{"formula": "the reaction CH3OH* → CH2OH* + H* on Ir(111) precovered with 1.9 (MeCp) per nm²", "case": "1.61 nm² cell", "xc": "harmonic transition-state theory on r2SCAN+rVV10//rev-vdW-DF2", "remark": "the same calculation in rev-vdW-DF2 missed its lab check on clean surfaces' barriers; any barrier to entering the layer is left out", "log10 of the reaction probability per collision from the gas (300 °C, if the layer doesn't block it)": -3.5}
{"formula": "reaction Ru(PhEt)(chd)* → Ru(chd)* + PhEt* on Ru(0001) precovered with 7.5 CO per nm²", "case": "1.59 nm² cell, PhEt: ethylbenzene, chd: 1,3-cyclohexadiene", "xc": "harmonic transition-state theory on r2SCAN+rVV10//rev-vdW-DF2", "remark": "the same calculation in rev-vdW-DF2 missed its lab check on clean surfaces' barriers; any barrier to entering the layer is left out; DFT didn't follow the whole path; the saddle is mainly another motion than the bond's breaking; may be too fast, as any rise to the separated fragments isn't counted", "log10 of the reaction probability per collision from the gas (300 °C, if the layer doesn't block it)": 0.0}
{"formula": "reaction Rh(acac)(cod)* → Rh(acac)* + cod* on Rh(111) precovered with 5.1 O per nm²", "case": "1.57 nm² cell, acac: acetylacetonate, cod: 1,5-cyclooctadiene", "xc": "harmonic transition-state theory on RPBE//rev-vdW-DF2", "remark": "the barrier may be far too high, as the path may not begin at the reactant's lowest pose; any barrier to entering the layer is left out; only an estimate, as no saddle converged; may be too fast, as any rise to the separated fragments isn't counted", "log10 of the reaction probability per collision from the gas (300 °C, if the layer doesn't block it)": -38.6}
{"formula": "the reaction N2H4* → NH2NH* + H* on Mo(321) precovered with 6.3 I per nm²", "case": "1.11 nm² cell", "xc": "harmonic transition-state theory on optB88-vdW//rev-vdW-DF2", "remark": "the same calculation in rev-vdW-DF2 missed its lab check on clean surfaces' barriers; the barrier may be too high, as the path starts above the reactants' lowest state; any barrier to entering the layer is left out", "log10 of the reaction probability per collision from the gas (300 °C, if the layer doesn't block it)": 0.0}
{"formula": "the reaction Mo((CH3)3CN)2(N(CH3)2)2* → Mo(CH3C(CH2)(CH3)N)((CH3)3CN)(N(CH3)2)2* + H* on Si-terminated tetragonal MoSi2(112) precovered with 2.4 N(CH3)2 per nm²", "case": "1.65 nm² cell", "xc": "harmonic transition-state theory on RPBE//rev-vdW-DF2", "remark": "the layer rearranges into a higher form than its reference, and a lower one may exist; may be too fast, as any rise to the separated fragments isn't counted", "log10 of the reaction probability per collision from the gas (300 °C, if the layer doesn't block it)": -47.4}
{"formula": "elementary step SiH₂I₂* → SiH₂I* + I* on NiSi(111) (Ni/Si termination, CO precoverage 8.6 nm⁻²)", "case": "simulation cell of 1.16 nm² in the surface plane", "xc": "harmonic transition-state theory on optB88-vdW//rev-vdW-DF2", "remark": "the same calculation in rev-vdW-DF2 missed its lab check on clean surfaces' barriers; the layer rearranges into a higher form than its reference, and a lower one may exist", "log10 of the reaction probability per collision from the gas (300 °C, if the layer doesn't block it)": -17.7}
{"formula": "Al(CH₃)₂Cl* → Al(CH₃)₂* + Cl* on F-precovered, Al-terminated Al₃Ta(110) (15.1 F/nm²)", "case": "simulation cell of 1.4 nm² in the surface plane", "xc": "harmonic transition-state theory on rev-vdW-DF2", "remark": "this method missed its lab check on clean surfaces' barriers; the layer has a lower arrangement that the search missed; the surface itself rearranges; counts from the reactant's rearranged layer; the search may have missed a lower arrangement of the layer; may include a further rebuilding of the surface; any barrier to entering the layer is left out; may be too fast, as any rise to the separated fragments isn't counted", "log10 of the reaction probability per collision from the gas (300 °C, if the layer doesn't block it)": 0.0}
{"formula": "H elimination from adsorbed Si₃H₈ to adsorbed SiH₃SiHSiH₃ on Si-terminated IrSi(011) (lattice axes b < a < c) carrying 8.9 Cl/nm²", "case": "simulation cell of 1.57 nm² in the surface plane", "xc": "harmonic transition-state theory on optB88-vdW//rev-vdW-DF2", "remark": "the same calculation in rev-vdW-DF2 missed its lab check on clean surfaces' barriers; any barrier to entering the layer is left out", "log10 of the reaction probability per collision from the gas (300 °C, if the layer doesn't block it)": -8.4}
{"formula": "adsorbed SiH₃Cl → adsorbed SiH₃ + adsorbed Cl on Co/Si-terminated CoSi(100) bearing 0.6 iPr-dad ligands per nm²", "case": "1.56 nm² cell, iPr-dad: 1,4-diisopropyl-1,4-diazabutadiene", "xc": "harmonic transition-state theory on r2SCAN+rVV10//rev-vdW-DF2", "remark": "the same calculation in rev-vdW-DF2 missed its lab check on clean surfaces' barriers; the slab's lower magnetic state isn't used", "log10 of the reaction probability per collision from the gas (300 °C, if the layer doesn't block it)": 0.0}
{"formula": "the reaction Co(Me-amd)2* → Co(CH3NC(CH2)NCH3)(Me-amd)* + H* on Si-terminated CoSi2(111) precovered with 8.1 Cl per nm²", "case": "1.49 nm² cell, Me-amd: N,N'-dimethylacetamidinate", "xc": "harmonic transition-state theory on optB88-vdW//rev-vdW-DF2", "remark": "the same calculation in rev-vdW-DF2 missed its lab check on clean surfaces' barriers; the surface itself rearranges; may be too fast, as any rise to the separated fragments isn't counted", "log10 of the reaction probability per collision from the gas (300 °C, if the layer doesn't block it)": -11.8}